DFT results

Within PBEsol, MgZnO2 (space group R3m) (+1.5% uniaxial strain along [11-20]) is found to have a v_L (polycrystal) of 6.617 km s⁻¹, a transverse elastic wave velocity in the polycrystal of 3.142 km s⁻¹ and a Debye characteristic temperature from elastic data of 461.4 K.
GeSi3 (space group #156) ((0001) plane strained biaxially by +0.8%) was studied in PBEsol, where its perpendicular strain ε_⊥ along the (0001) normal equals -0.268 %.